[LDA (VWN)] K2Hg7 (space group P-3m1, No. 164): electronic density of states near the Fermi level (within about 0.4 eV) = 0.349 states/eV per atom
[PBE] NbMoS3Se, substitutional Cl on the S site (Cl_S) (site 1 of 3) in a sheet, with 8.33% chlorine (remark: doubtful: the average over energy may be far from the value at the Fermi level itself, and can even change the other way): electronic density of states near the Fermi level (within about 0.4 eV) = 0.388 states/eV per atom
[PBE] KNi2In9 (space group P6/mmm, No. 191): electronic density of states near the Fermi level (within about 0.4 eV) = 0.372 states/eV per atom
[SCAN] Al2Cu (space group P-3m1, No. 164), neutral Cu self-interstitial (Cu_i), biaxial ε∥ = +2% in (0001) ({111} in cubic indices), 27 atoms/cell (remark: doubtful): electronic density of states near the Fermi level (within about 0.4 eV) = 0.285 states/eV per atom
[PBE] SrEuTi2O6 (space group Fm-3m, No. 225): electronic density of states near the Fermi level (within about 0.4 eV) = 0.474 states/eV per atom, spin polarization near the Fermi level = 65.61 %, maximum local spin moment = 6.591 μ_B
[PBEsol] HfZrNi2Al2 (space group P-62m), neutral Zr vacancy, 36-atom cell: electronic density of states near the Fermi level (within about 0.4 eV) = 0.590 states/eV per atom
[rVV10] ordered W0.5Mo0.5Ru3 (space group P-6m2, No. 187), substitutional Ag on the Ru site (Ag_Ru) (site 1 of 2), with 5.56% silver: electronic density of states near the Fermi level (within about 0.4 eV) = 0.908 states/eV per atom
[PBE] Hf5Zr2N7 (space group R-3m, No. 166): electronic density of states near the Fermi level (within about 0.4 eV) = 0.319 states/eV per atom
[optB88-vdW] LiGe (space group I41/amd, No. 141): electronic density of states near the Fermi level (within about 0.4 eV) = 0.239 states/eV per atom
[PBE+D3(BJ)] ordered Hf0.5Zr0.5SeTe (space group P3m1, No. 156), neutral Zr vacancy (V_Zr), 24-atom supercell (remark: doubtful: the cell, or its vacuum, may be too small for this result): electronic density of states near the Fermi level (within about 0.4 eV) = 0.315 states/eV per atom
[LDA] Ta5B6 (space group Cmmm, No. 65): electronic density of states near the Fermi level (within about 0.4 eV) = 0.251 states/eV per atom
[PBEsol] AlCu (space group P4/mmm, No. 123), neutral Cu vacancy (V_Cu), 32-atom simulation cell, +1.5% equibiaxial strain parallel to (001): electronic density of states near the Fermi level (within about 0.4 eV) = 0.299 states/eV per atom